DFT results

Compound, Space group, Method, Formation energy [eV/atom]
Hf2TeO6, P21/c, r2SCAN+rVV10, -2.93